{"compound": "NbSe2", "system": "sheet, on the lattice of NbS2", "method": "PBE", "work function Φ [eV]": 5.39}
{"compound": "HfSnS2Se2", "system": "ultrathin sheet", "method": "PBE", "remark": "doubtful", "work function Φ [eV]": 6.15}
{"compound": "HfZrTe2Se2", "system": "sheet, +1.6% biaxial strain in its plane", "method": "PW91", "work function Φ [eV]": 4.89}
{"compound": "MoReS4", "system": "sheet, -0.8% biaxial strain in its plane", "method": "PW91+SOC", "work function Φ [eV]": 4.60}
{"compound": "HfSnSe2Te2", "system": "ultrathin sheet, -0.5% biaxial strain in its plane", "method": "PBEsol", "remark": "doubtful", "work function Φ [eV]": 5.29}
{"compound": "HfSnSe4", "system": "ultrathin sheet, -2% uniaxial strain along a shortest lattice vector", "method": "LDA", "work function Φ [eV]": 5.99}
{"compound": "ZrSnTe4", "system": "ultrathin sheet", "method": "HSE06", "remark": "doubtful: this k-mesh is coarse for a metal", "work function Φ [eV]": 5.49}
{"compound": "GeSc2Te4", "system": "ultrathin sheet, +2.4% biaxial strain in its plane", "method": "rev-vdW-DF2", "remark": "doubtful", "work function Φ [eV]": 5.04}
{"compound": "TiSe2 (titanium diselenide)", "system": "ultrathin sheet", "method": "RPBE", "work function Φ [eV]": 5.27}
{"compound": "NbWO4", "system": "ultrathin sheet", "method": "r2SCAN", "work function Φ [eV]": 7.40}
{"compound": "MoPtS2Te2", "system": "ultrathin sheet", "method": "PBE", "remark": "doubtful", "work function Φ [eV]": 4.20}
{"compound": "HfTiZr2Te8", "system": "ultrathin sheet", "method": "AM05", "remark": "doubtful", "work function Φ [eV]": 4.84}